Simulation summary

Compound; Space group; System; Theory; Remark; Result
3C-gallium(III) phosphide; -; defect pair of P-site Te and a Ga vacancy defect, charge -1, spin 1/2, about Cs symmetry, nucleus: Te with 3 Ga at 2.60 to 2.63 Å, part of the defect, 3.59 Å from the atom with the most spin; PBEsol on HSE06 geometries; -; N↑ − N↓ in the atom's Voronoi cell 0.015 electrons
thermal ALD of Ir on Ir(100) using IrF6 and Si2H6; -; doses: 10 Pa for 2 s then 100 Pa for 10 s, with 5 s purges; a mean-field microkinetic model on optB88-vdW//rev-vdW-DF2 (worse than guessing on published processes); "this model missed its lab check; some by-products' volatility is assumed; no growth of Ir; that may be false, as this functional puts deposition too far uphill; a gap in growth may be false, as a full layer can jam in the model"; net growth per cycle (GPC) of Ir at 200 °C 0.0098 atoms/nm²
a shorted capacitor of wurtzite AlN (0001) between Al(111) electrodes; -; 8 cation planes thick, fcc Al strained to fit the film, abrupt single-domain model, polarized from bottom to top, with one N vacancy in the layer of cation plane 5 from the bottom, one per 58 Å², neutral cell; r2SCAN+rVV10; "not checked against measurements; an electrode reconstructed"; vacancy–Al NN distance in the optimized structure 1.93 Å
gaseous Pb(C12H20P)2 (C12H20P has SMILES CC(C)(C)c1ccc(C(C)(C)C)[p-]1); -; from the P21/c structure with 8 formula units per primitive unit cell, ordered representation of a disordered crystal; rev-vdW-DF2; -; "total dipole moment μ_tot 2.13 D; mean r(Pb–P) 2.890 Å"
vacuum-separated ZrO2 (-111) slab containing 6 cation layers and constructed from the monoclinic structure (space group P21/c); -; bare slab, 1 Zn_Zr + 1 V_O per 44 Å² cell, Zn in the middle layers; one-shot HSE06 on r2SCAN+rVV10 orbitals and geometries; "not checked against measurements; the k-mesh can miss a band edge"; "E_vac − E_VBM at the surface with the higher E_vac 7.59 eV; ionisation energy on the lower-vacuum-level side 7.20 eV; electron affinity χ on the side with the higher vacuum level 2.69 eV; EEA on the low-vacuum-level side of the slab 2.30 eV; computed bandgap (counting any surface states) 4.90 eV"
amorphous HfSiO4; -; reaction Si-O + NH3 → Si-NH2 + H-O of one molecule with one Si-O bond, at one 1.59 Å bond picked for a low product, with the attacked Si bonded to 4 O, and the leaving O to 1 Si and 1 Hf at an angle of 103° to the bond; r2SCAN+rVV10; "this method missed its lab check on reaction energies; a learned potential made the glass; other bonds change too; the search is unsure in glasses with a metal"; energy of reaction from the separated gas molecule and glass, negative when energetically favored -0.66 eV
amorphous mixed oxide of indium, gallium and zinc in the atomic proportions 3:1:2; -; "O atom (bonded to 3 In and 1 Zn; 3.99 Å from the defect) at interstitial H (charge -1; as H on metal; nearest metals In at 1.8 Å, Zn at 2.0 Å, Ga at 2.7 Å, In at 2.8 Å and Zn at 2.9 Å)"; HSE06 on r2SCAN geometries; "such values missed their lab check; a learned potential made the glass; usually not the lowest form at this charge; includes a lasting rearrangement of the glass"; C_Q (e²qQ/h) of ¹⁷O -1.81 MHz
SiH2Cl adsorbed on F-precovered (16.3 nm⁻²) Si-terminated NbSi2(10-12); -; periodic surface cell of 1.53 square nanometres; rev-vdW-DF2; "the surface itself rearranges; the layer rearranges into a higher form than its reference, and a lower one may exist; the layer has a lower arrangement that the search missed; may include a further rebuilding of the surface"; "Bader charge on the adsorbate (net) 0.21 e; adsorption-induced work function change -0.19 eV; wavenumber of the stiffest harmonic adsorbate mode 2180 1/cm"
amorphous mixed oxide of indium, gallium and zinc in the atomic proportions 2:3:1; -; "Zn atom (bonded to 4 O; 2.67 Å from the defect) at interstitial H (charge +1; as a hydroxyl; nearest metals Ga at 2.5 Å, In at 2.6 Å, Zn at 2.7 Å, In at 2.8 Å and Ga at 2.8 Å)"; r2SCAN meta-GGA; "such values missed their lab check; a learned potential made the glass"; "⁶⁷Zn quadrupole coupling C_Q (eQV_zz/h) 45.2 MHz; EFG tensor asymmetry 0.31"
Si4O5N2 in non-crystalline form; -; reaction Si-O + HCl → Si-Cl + H-O of one molecule with one Si-O bond, single site chosen for a low-energy TS and product: bond length 1.64 Å, Si under attack bound to 3 O and 1 N, departing O bound to 2 Si with a bond angle of 94°; r2SCAN on r2SCAN+rVV10 geometries; "the same calculation in r2SCAN+rVV10 missed its lab check on reaction energies; a learned potential made the glass"; energy of reaction from the separated gas molecule and glass, negative when energetically favored -0.24 eV
P incorporated on an interfacial Sc lattice site in a commensurate Al3Sc(111)/Ti(0001) heterostructure; -; Sc-site substitution 0.6 Å from the interfacial plane, one impurity atom per 0.87 nm², supercell of 1:4 surface unit cells, 0° in-plane rotation, -1.6% and -1.6% strain applied to Ti; r2SCAN meta-GGA; "not checked against measurements; an idealized interface, with no sites tried inside the Ti"; E_seg vs. substitutional solute in bulk Al3Sc (E_seg < 0: segregation favored) -2.11 eV
OH⁻-induced splitting of TaO(OH)2-OTaO(OH)2 (Ta2O5 model cluster) at its Ta–O bond under aqueous conditions; -; 4 additional explicit water molecules, 1 M etchant, hydrolysis; PBE0-D3(BJ)/SMD//B3LYP-D4; "this method missed its lab check; the change with temperature is unreliable; the metal has fewer neighbors than in many solids, so may react far more easily than its film; the metal may hold too few waters; ωB97M-V's barriers on metals are below measured ones; forms with a further bridge, which can be much lower, were left out"; log10 of the per-bond transition state theory rate in s⁻¹ at 80 °C in 1 M etchant 4.9
clean MgO(100) surface; -; etch step CCl4(g) → CCl3 (on 2 Mg) + Cl (on 2 Mg), where the CCl3 is held only through its Cl, with no bond from its C to the surface (CCl4 breaking its C-Cl bond), lateral cell size: 1.41 nm²; r2SCAN+rVV10; a far lower form of the product probably exists; computed electronic band gap of the product-adsorbed thin slab, with surface states included 1.16 eV
reaction Ni(tmeda)Cl2* + H* → Ni(tmeda)Cl* + HCl* on Al/Ni-terminated NiAl(110) precovered with 11.0 H per nm²; -; 1.64 nm² cell, tmeda: tetramethylethylenediamine; rev-vdW-DF2; this method missed its lab check on clean surfaces' barriers; reaction barrier referenced to the separately adsorbed reactants 1.25 eV
alpha-aluminium oxide; R-3c, rhombohedral; defect pair of Al-site Hf and an O vacancy defect, charge 0, spin 1/2, about C1 symmetry, nucleus: Al with 5 O at 1.88 to 2.02 Å, 2.91 Å from the atom with the most spin; r2SCAN on HSE06 geometries; the isotropic part lacks core polarization; "²⁷Al isotropic hyperfine coupling constant 179 MHz; ²⁷Al anisotropic hyperfine constant b (A∥ = a + 2b) 10.5 MHz"
wurtzite zinc(II) oxide; -; Zn-site Co, charge q = 0, 2S = 3, n_def = 1×10²⁰ cm⁻³; PBEsol (partly with r2SCAN force constants) + T-matrix and Boltzmann transport; "the same calculation in r2SCAN missed its lab check; leaves out scattering by the defect's spin or reorientation; the change in the bonds probably reaches beyond the atoms calculated; the longest shear waves are probably too slow; sensitive to a small gap between the defect's levels"; "mean phonon-defect scattering rate τ⁻¹ at a frequency of 0.5 THz 0.0024 ns⁻¹; mean phonon-defect scattering rate τ⁻¹ at a frequency of 1 THz 0.038 ns⁻¹"
rhombohedral lanthanum aluminum oxide; -; defect pair of O-site N and an O vacancy defect, charge -1, atom: Al with 1 N at 1.89 Å and 4 O at 1.89 to 1.92 Å, 1.9 Å from the defect; PBEsol ΔSCF on r2SCAN geometries; such values missed their lab check, which had only other elements; Al 2p core-level shift relative to the perfect crystal -0.85 eV
Ga-Zn-O in the amorphous phase (Ga:Zn at. ratio 2:1); -; "O atom (bonded to 1 Ga and 2 Zn; 3.91 Å from the defect) at an O vacancy holding one H (charge +1; as H on metal; the missing O was bonded to 2 Ga and 1 Zn; nearest metals Ga at 1.7 Å, Zn at 3.0 Å, Ga at 3.0 Å, Ga at 3.2 Å and Ga at 3.5 Å)"; HSE06 on r2SCAN geometries; "such values missed their lab check; a learned potential made the glass; includes a lasting rearrangement of the glass; the sign means little, as η is near 1"; C_Q (e²qQ/h) of ¹⁷O 4.12 MHz
hydroxyl-covered β-Ga2O3(010) surface bearing 5.8 terminal and 5.8 bridging OH groups nm⁻²; -; reaction O-H* + Ti(NMe2)4 → O-Ti(NMe2)3* + HNMe2 (first ligand exchange), 1.37 nm² simulation cell; HSE06-D3(BJ)//r2SCAN+rVV10; not checked against measurements; "adsorption energy of the reactant before it reacts (negative values mean binding) -1.10 eV; energy of the separated products relative to the separated reactants -1.44 eV; reaction energy ΔE, separated reactants → separated products, at the most favorable site found -1.51 eV; reaction energy excluding product desorption (separated reactants to adsorbed products) -1.72 eV; product desorption energy 0.27 eV"
Si(110), with one H on each top Si atom; -; etch step (*Si)(*SiH)2Si(CH3) + HCl(g) → (*Si)(*SiH)SiCl(CH3) + *SiH2 (HCl breaking the Si-Si chain bond), 1.25 nm² cell; transition-state theory on r2SCAN+rVV10; this method missed its lab check on barriers; "log10(r/s⁻¹) for barrier crossing per vacant site from the gas at 1 Torr and 25 °C -25.2; log10(r/s⁻¹) for barrier crossing per vacant site from the gas at 1 Torr and 250 °C -13.2; log10(r/s⁻¹) for barrier crossing per vacant site from the gas at 1 Torr and 600 °C -6.8; log10 of the rate constant in s⁻¹ for passage from the adsorbed state through the TS at 25 °C -18.7; log10 of the rate constant in s⁻¹ for passage from the adsorbed state through the TS at 250 °C -5.9"
amorphous mixed oxide of indium, gallium and zinc in the atomic proportions 10:1:1; -; In atom (bonded to 6 O at 2.10 to 2.32 Å), pristine structure from quench run 6; r2SCAN with semicore states; "such values missed their lab check, which had only other elements; a learned potential made the glass"; C_Q(¹¹⁵In) 231 MHz
SiCl4 adsorbed on Si-terminated Mo3Si(110) precovered with 17.7 Mo per nm²; -; 1.35 nm² cell; RPBE//rev-vdW-DF2; "the same calculation in rev-vdW-DF2 missed its lab check on clean surfaces; an adsorbed state may be short-lived; it may split as it lands; it binds differently on the clean surface"; change in adsorption energy relative to the clean surface (positive = weaker binding) -0.30 eV
bare Cu(111) facet; -; reaction NH3 → NH2* + H* (dissociative adsorption), 0.88 nm² simulation cell; r2SCAN+rVV10; -; "R(H-N) in the transition-state geometry, bond broken 1.57 Å; lower bound on ν_imag at the transition state 1294 1/cm"
a 2-atom Rh cluster on β-Si3N4(10-10) with 4.5 NH2 and 4.5 NH per nm²; -; unreacted with the surface; HSE06+D3(BJ)//r2SCAN+rVV10; "the same calculation in r2SCAN+rVV10 missed its lab check; may include a change of the surface itself; an atom lies within the surface"; E(heaped or upright) − E(flat-lying) 0.12 eV